Simulation summary

[PBEsol + non-self-consistent spin-orbit coupling on rescaled r2SCAN geometries] Au [Fm-3m], free-standing 0.99 nm diameter [111] nanowire, 31 atoms per repeat, 300 K, current along the wire (remark: not checked against measurements): ballistic Landauer conductance = 7.21 G₀, G_ballistic/A = 0.749 ×10¹⁵ S/m², specific ballistic conductance (G/A) divided by its bulk value = 0.877, σ/σ_bulk (same constant τ) = 0.473
[PBEsol on rescaled r2SCAN geometries] IrAl intermetallic [Pm-3m, cubic], free-standing [111] NW (diameter 0.96 nm), wire stoichiometry Al14Ir14, 28 atoms in the 1D unit cell, temperature 300 K, axial current flow (remark: not checked against measurements; functionals differ widely on its moments; the k-mesh may miscount a channel; very sensitive to the Fermi level): G_ball (ΔEF = -0.2 eV) = 4.92 G₀, G_ball (ΔEF = -0.1 eV) = 6.42 G₀, G_ball (ΔEF = +0.1 eV) = 3.33 G₀, G_ball (ΔEF = +0.2 eV) = 4.01 G₀
[r²SCAN] TaN [P-6m2], free-standing 0.99 nm diameter [10-10] nanowire, 36 atoms per repeat, as Ta18N18, 300 K, current along the wire (remark: not checked against measurements; magnetic here, unlike the bulk, perhaps spuriously): G_ball (ΔEF = -0.2 eV) = 2.31 G₀, G_ball (ΔEF = -0.1 eV) = 2.15 G₀, G_ball (ΔEF = +0.1 eV) = 1.85 G₀, G_ball (ΔEF = +0.2 eV) = 1.76 G₀
[PBEsol + non-self-consistent spin-orbit coupling on rescaled r2SCAN geometries] MoSi2 (molybdenum silicide) [I4/mmm, tetragonal], free-standing [001] NW (diameter 0.63 nm), wire stoichiometry Mo6Si12, 18 atoms in the 1D unit cell, temperature 300 K, axial current flow (remark: not checked against measurements): G_ball (ΔEF = -0.2 eV) = 3.60 G₀, G_ball (ΔEF = -0.1 eV) = 3.99 G₀, G_ball (ΔEF = +0.1 eV) = 2.94 G₀, G_ball (ΔEF = +0.2 eV) = 3.28 G₀
[PBEsol on rescaled r2SCAN geometries] NiSi (nickel silicide) [Pnma, orthorhombic], free-standing [100] NW (diameter 0.42 nm), wire stoichiometry Ni3Si3, 6 atoms in the 1D unit cell, temperature 300 K, axial current flow (remark: not checked against measurements; partly reconstructed from the ideal cut; gapped, so only thermal carriers conduct and the value is very unsure): ballistic Landauer conductance = 0.0438 G₀, G_ballistic/A = 0.0244 ×10¹⁵ S/m², specific ballistic conductance (G/A) divided by its bulk value = 0.0374, σ/σ_bulk (same constant τ) = 0.0095
[r²SCAN] TiSi2 [Fddd], free-standing 0.95 nm diameter [100] nanowire, with a the shortest axis and c the longest, 24 atoms per repeat, as Ti8Si16, 300 K, current along the wire (remark: not checked against measurements; partly reconstructed from the ideal cut; magnetic here, unlike the bulk, perhaps spuriously; functionals differ widely on its moments; its moments gain little, and may vanish with more k-points): ballistic Landauer conductance = 2.41 G₀, G_ballistic/A = 0.266 ×10¹⁵ S/m², specific ballistic conductance (G/A) divided by its bulk value = 0.398, σ/σ_bulk (same constant τ) = 0.130, percentage of ballistic conductance carried by majority-spin electrons = 57 %
[RPBE on rescaled r2SCAN geometries] Mo [Im-3m, cubic], free-standing [100] NW (diameter 0.75 nm), longitudinal transport at 300 K, 9 atoms per period (remark: not checked against measurements; functionals differ widely on its moments): G_ball (ΔEF = -0.2 eV) = 12.0 G₀, G_ball (ΔEF = -0.1 eV) = 13.0 G₀, G_ball (ΔEF = +0.1 eV) = 12.0 G₀, G_ball (ΔEF = +0.2 eV) = 9.35 G₀
[RPBE on rescaled r2SCAN geometries] IrSi [Pnma], free-standing 0.95 nm diameter [100] nanowire, 28 atoms per repeat, as Ir14Si14, 300 K, current along the wire (remark: not checked against measurements): ballistic Landauer conductance = 2.21 G₀, G_ballistic/A = 0.235 ×10¹⁵ S/m², specific ballistic conductance (G/A) divided by its bulk value = 1.19, σ/σ_bulk (same constant τ) = 0.945
[RPBE on rescaled r2SCAN geometries] VSi2 [P6222], free-standing 0.79 nm diameter [2-1-10] nanowire, 18 atoms per repeat, as V6Si12, 300 K, current along the wire (remark: not checked against measurements; partly reconstructed from the ideal cut; functionals differ widely on its moments; very sensitive to the Fermi level): G_ball (ΔEF = -0.2 eV) = 4.48 G₀, G_ball (ΔEF = -0.1 eV) = 4.39 G₀, G_ball (ΔEF = +0.1 eV) = 2.20 G₀, G_ball (ΔEF = +0.2 eV) = 1.59 G₀
[RPBE on rescaled PBEsol geometries] Co [Fm-3m, cubic], free-standing [100] NW (diameter 0.48 nm), longitudinal transport at 300 K, 6 atoms per period (remark: not checked against measurements): ballistic Landauer conductance = 3.08 G₀, G_ballistic/A = 1.26 ×10¹⁵ S/m², specific ballistic conductance (G/A) divided by its bulk value = 0.768, σ/σ_bulk (same constant τ) = 1.18, percentage of ballistic conductance carried by majority-spin electrons = 49 %
[r2SCAN on rescaled PBEsol geometries] CoAl [Pm-3m], free-standing 0.42 nm diameter [111] nanowire, 6 atoms per repeat, as Al3Co3, 300 K, current along the wire (remark: not checked against measurements): ballistic Landauer conductance = 3.50 G₀, G_ballistic/A = 1.97 ×10¹⁵ S/m², specific ballistic conductance (G/A) divided by its bulk value = 5.19, σ/σ_bulk (same constant τ) = 6.57, percentage of ballistic conductance carried by majority-spin electrons = 57 %
[RPBE on rescaled r2SCAN geometries] MoP (molybdenum phosphide) [P-6m2, hexagonal], free-standing [0001] NW (diameter 1.56 nm), wire stoichiometry Mo21P21, 42 atoms in the 1D unit cell, temperature 300 K, axial current flow (remark: not checked against measurements; functionals differ widely on its moments; its moments gain little, and may vanish with more k-points; the k-mesh may miscount a channel): G_ball (ΔEF = -0.2 eV) = 14.7 G₀, G_ball (ΔEF = -0.1 eV) = 15.5 G₀, G_ball (ΔEF = +0.1 eV) = 11.2 G₀, G_ball (ΔEF = +0.2 eV) = 12.4 G₀
[PBEsol + non-self-consistent spin-orbit coupling on rescaled r2SCAN geometries] Pd2Si (palladium silicide) [P-62m, hexagonal], free-standing [0001] NW (diameter 0.45 nm), wire stoichiometry Pd2Si2, 4 atoms in the 1D unit cell, temperature 300 K, axial current flow (remark: not checked against measurements; partly reconstructed from the ideal cut): G_ball (ΔEF = -0.2 eV) = 0.546 G₀, G_ball (ΔEF = -0.1 eV) = 0.0194 G₀, G_ball (ΔEF = +0.1 eV) = 0.0422 G₀, G_ball (ΔEF = +0.2 eV) = 1.14 G₀
[PBEsol + non-self-consistent spin-orbit coupling on rescaled r2SCAN geometries] Os [P63/mmc, hexagonal], free-standing [10-10] NW (diameter 0.55 nm), longitudinal transport at 300 K, 8 atoms per period (remark: not checked against measurements; functionals differ widely on its moments; its moments gain little, and may vanish with more k-points): ballistic Landauer conductance = 4.12 G₀, G_ballistic/A = 1.36 ×10¹⁵ S/m², specific ballistic conductance (G/A) divided by its bulk value = 1.24, σ/σ_bulk (same constant τ) = 0.611
[RPBE on rescaled PBEsol geometries] Pt [Fm-3m, cubic], free-standing [100] NW (diameter 1.48 nm), longitudinal transport at 300 K, 45 atoms per period (remark: not checked against measurements; the k-mesh may miscount a channel): ballistic Landauer conductance = 21.9 G₀, G_ballistic/A = 0.948 ×10¹⁵ S/m², specific ballistic conductance (G/A) divided by its bulk value = 0.461, σ/σ_bulk (same constant τ) = 0.198
[r²SCAN] Al [Fm-3m, cubic], free-standing [100] NW (diameter 1.03 nm), longitudinal transport at 300 K, 21 atoms per period (remark: not checked against measurements): ballistic Landauer conductance = 15.6 G₀, G_ballistic/A = 1.45 ×10¹⁵ S/m², specific ballistic conductance (G/A) divided by its bulk value = 0.982, σ/σ_bulk (same constant τ) = 0.751
[r²SCAN] Ir [Fm-3m], free-standing 0.97 nm diameter [110] nanowire, 14 atoms per repeat, 300 K, current along the wire (remark: not checked against measurements; magnetic here, unlike the bulk, perhaps spuriously; functionals differ widely on its moments): G_ball (ΔEF = -0.2 eV) = 17.7 G₀, G_ball (ΔEF = -0.1 eV) = 17.3 G₀, G_ball (ΔEF = +0.1 eV) = 15.3 G₀, G_ball (ΔEF = +0.2 eV) = 17.4 G₀
[RPBE on rescaled r2SCAN geometries] PtSi [Pnma], free-standing 1.03 nm diameter [010] nanowire, 20 atoms per repeat, as Pt10Si10, 300 K, current along the wire (remark: not checked against measurements): ballistic Landauer conductance = 5.96 G₀, G_ballistic/A = 0.541 ×10¹⁵ S/m², specific ballistic conductance (G/A) divided by its bulk value = 1.27, σ/σ_bulk (same constant τ) = 0.811
[RPBE on rescaled r2SCAN geometries] WSi2 [I4/mmm], free-standing 0.63 nm diameter [001] nanowire, 18 atoms per repeat, as W6Si12, 300 K, current along the wire (remark: not checked against measurements): ballistic Landauer conductance = 3.01 G₀, G_ballistic/A = 0.739 ×10¹⁵ S/m², specific ballistic conductance (G/A) divided by its bulk value = 5.19, σ/σ_bulk (same constant τ) = 2.52
[PBEsol on rescaled r2SCAN geometries] Nb [Im-3m, cubic], free-standing [110] NW (diameter 0.83 nm), longitudinal transport at 300 K, 14 atoms per period (remark: not checked against measurements; functionals differ widely on its moments): G_ball (ΔEF = -0.2 eV) = 5.38 G₀, G_ball (ΔEF = -0.1 eV) = 6.16 G₀, G_ball (ΔEF = +0.1 eV) = 5.73 G₀, G_ball (ΔEF = +0.2 eV) = 5.81 G₀
[RPBE on rescaled r2SCAN geometries] Mo2N (molybdenum nitride) [I41/amd, tetragonal], free-standing [100] NW (diameter 0.8 nm), wire stoichiometry Mo12N6, 18 atoms in the 1D unit cell, temperature 300 K, axial current flow (remark: not checked against measurements; partly reconstructed from the ideal cut): G_ball (ΔEF = -0.2 eV) = 6.89 G₀, G_ball (ΔEF = -0.1 eV) = 6.11 G₀, G_ball (ΔEF = +0.1 eV) = 3.93 G₀, G_ball (ΔEF = +0.2 eV) = 4.94 G₀
[RPBE on rescaled r2SCAN geometries] CoSi [P213], free-standing 0.43 nm diameter [100] nanowire, 6 atoms per repeat, as Co3Si3, 300 K, current along the wire (remark: not checked against measurements; partly reconstructed from the ideal cut; functionals differ widely on its moments): ballistic Landauer conductance = 2.23 G₀, G_ballistic/A = 1.16 ×10¹⁵ S/m², specific ballistic conductance (G/A) divided by its bulk value = 15.4, σ/σ_bulk (same constant τ) = 39.5, percentage of ballistic conductance carried by majority-spin electrons = 67 %
[PBEsol on rescaled r2SCAN geometries] Ag [Fm-3m, cubic], free-standing [100] NW (diameter 1.06 nm), longitudinal transport at 300 K, 21 atoms per period (remark: not checked against measurements): ballistic Landauer conductance = 9.90 G₀, G_ballistic/A = 0.889 ×10¹⁵ S/m², specific ballistic conductance (G/A) divided by its bulk value = 1.02, σ/σ_bulk (same constant τ) = 0.800
[PBEsol on rescaled r2SCAN geometries] Cu [Fm-3m, cubic], free-standing [110] NW (diameter 1.15 nm), longitudinal transport at 300 K, 23 atoms per period (remark: not checked against measurements): G_ball (ΔEF = -0.2 eV) = 15.7 G₀, G_ball (ΔEF = -0.1 eV) = 14.5 G₀, G_ball (ΔEF = +0.1 eV) = 16.2 G₀, G_ball (ΔEF = +0.2 eV) = 15.4 G₀
[PBEsol on rescaled r2SCAN geometries] RhAl intermetallic [Pm-3m, cubic], free-standing [111] NW (diameter 0.57 nm), wire stoichiometry Al5Rh5, 10 atoms in the 1D unit cell, temperature 300 K, axial current flow (remark: not checked against measurements): G_ball (ΔEF = -0.2 eV) = 1.96 G₀, G_ball (ΔEF = -0.1 eV) = 1.85 G₀, G_ball (ΔEF = +0.1 eV) = 2.74 G₀, G_ball (ΔEF = +0.2 eV) = 2.79 G₀
[RPBE on rescaled r2SCAN geometries] NiAl [Pm-3m], free-standing 0.85 nm diameter [111] nanowire, 24 atoms per repeat, as Al12Ni12, 300 K, current along the wire (remark: not checked against measurements): G_ball (ΔEF = -0.2 eV) = 6.35 G₀, G_ball (ΔEF = -0.1 eV) = 7.12 G₀, G_ball (ΔEF = +0.1 eV) = 7.82 G₀, G_ball (ΔEF = +0.2 eV) = 9.63 G₀
[RPBE on rescaled r2SCAN geometries] RuSi [Pm-3m], free-standing 0.56 nm diameter [111] nanowire, 10 atoms per repeat, as Ru5Si5, 300 K, current along the wire (remark: not checked against measurements; very sensitive to the Fermi level): ballistic Landauer conductance = 1.44 G₀, G_ballistic/A = 0.444 ×10¹⁵ S/m², specific ballistic conductance (G/A) divided by its bulk value = 0.997, σ/σ_bulk (same constant τ) = 0.304, percentage of ballistic conductance carried by majority-spin electrons = 59 %
[RPBE on rescaled r2SCAN geometries] WC (tungsten carbide) [P-6m2, hexagonal], free-standing [10-10] NW (diameter 1.19 nm), wire stoichiometry W27C27, 54 atoms in the 1D unit cell, temperature 300 K, axial current flow (remark: not checked against measurements; the k-mesh may miscount a channel): ballistic Landauer conductance = 2.59 G₀, G_ballistic/A = 0.177 ×10¹⁵ S/m², specific ballistic conductance (G/A) divided by its bulk value = 0.644, σ/σ_bulk (same constant τ) = 0.143, percentage of ballistic conductance carried by majority-spin electrons = 47 %
[PBEsol on rescaled r2SCAN geometries] Rh [Fm-3m, cubic], free-standing [100] NW (diameter 0.64 nm), longitudinal transport at 300 K, 9 atoms per period (remark: not checked against measurements; functionals differ widely on its moments; very sensitive to the Fermi level): G_ball (ΔEF = -0.2 eV) = 4.84 G₀, G_ball (ΔEF = -0.1 eV) = 4.46 G₀, G_ball (ΔEF = +0.1 eV) = 4.33 G₀, G_ball (ΔEF = +0.2 eV) = 4.49 G₀
[r²SCAN] RhSi [P213], free-standing 0.86 nm diameter [110] nanowire, 30 atoms per repeat, as Rh15Si15, 300 K, current along the wire (remark: not checked against measurements; magnetic here, unlike the bulk, perhaps spuriously; functionals differ widely on its moments; another spin state competes; the k-mesh may miscount a channel): G_ball (ΔEF = -0.2 eV) = 1.55 G₀, G_ball (ΔEF = -0.1 eV) = 0.875 G₀, G_ball (ΔEF = +0.1 eV) = 1.05 G₀, G_ball (ΔEF = +0.2 eV) = 1.36 G₀
[RPBE on rescaled r2SCAN geometries] TaAs (tantalum arsenide) [I41md, tetragonal], free-standing [100] NW (diameter 1.01 nm), wire stoichiometry Ta8As8, 16 atoms in the 1D unit cell, temperature 300 K, axial current flow (remark: not checked against measurements; partly reconstructed from the ideal cut): G_ball (ΔEF = -0.2 eV) = 3.47 G₀, G_ball (ΔEF = -0.1 eV) = 2.44 G₀, G_ball (ΔEF = +0.1 eV) = 2.43 G₀, G_ball (ΔEF = +0.2 eV) = 3.33 G₀
[RPBE on rescaled r2SCAN geometries] PtAl intermetallic [P213, cubic], free-standing [111] NW (diameter 1.46 nm), wire stoichiometry Al49Pt49, 98 atoms in the 1D unit cell, temperature 300 K, axial current flow (remark: not checked against measurements; the k-mesh may miscount a channel): G_ball (ΔEF = -0.2 eV) = 7.36 G₀, G_ball (ΔEF = -0.1 eV) = 7.25 G₀, G_ball (ΔEF = +0.1 eV) = 6.42 G₀, G_ball (ΔEF = +0.2 eV) = 7.18 G₀